Simulation summary

* interstitial C near SiO<sub>2</sub> on the (0001) and (000-1) faces of 4H-SiC, 4.2 Å into 4H-SiC from interface 1 (Si-face (0001), SiO<sub>2</sub>/4H-SiC), 1 C + 2 Si bonds at q = +2, 1 C + 3 Si bonds at q = -2: TASK (remark: one site in one model; shallow levels aren't counted; a lower state of another sort isn't counted; its depth differs with its charge) stable charge with the Fermi level at the VBM of 4H-SiC 2 e, stable charge with the Fermi level at the CBM of 4H-SiC -2 e
* H interstitial near the Al<sub>2</sub>O<sub>3</sub>/4H-SiC(0001) interface, 5.2 Å into the 4H-SiC from interface 1, the Si face, (0001), of 4H-SiC against Al2O3, bonded to 1 C + 1 Si at charge +1, bonded to 4 Si at charge -1: HISS (remark: one site in one model; shallow levels aren't counted) stable charge with the Fermi level at the VBM of 4H-SiC 1 e, stable charge with the Fermi level at the CBM of 4H-SiC -1 e